Calculated properties

complex of one oxygen vacancy and 2 hydrogen atoms near the a-SiO2/a-InGaZnO4 interface, at a depth of 1.3 Å in amorphous InGaZnO4 from interface 1 / DFT-HSE06 (remark: one site in one model; the glass itself may hold the carrier; the passivant doesn't stay bonded at the defect; includes a wider rearrangement of the stack; an unsure charge correction; this method missed its lab check) / transition level above valence band of amorphous InGaZnO4 (+4/+2): 2.57 eV
O-vacancy complex with 2 N in place of 2 neighboring O, near the interface between amorphous Al2O3 and the amorphous InGaZnO4 beneath it, at a depth of 0.7 Å in amorphous InGaZnO4 from interface 2 / DFT-r2SCAN (remark: one site in one model; a metastable level in HSE06; the glass itself may hold the carrier; includes a wider rearrangement of the stack; an unsure charge correction; the same calculation in HSE06 missed its lab check) / transition level above valence band of amorphous InGaZnO4 (+4/+3): 1.34 eV
V_O near the a-HfO2/a-InGaZnO4 interface, mixed Ga/Hf coordination (2 Ga, 1 Hf), 0.9 Å inside a-InGaZnO4 from interface 2 / HISS (remark: one site in one model; one charge is only metastable; the glass itself may hold the carrier; a nearby site is lower; a lower state of another sort isn't counted; a lower structure may be missing; the same calculation in HSE06 missed its lab check) / transition level above valence band of amorphous InGaZnO4 (+2/0): 4.24 eV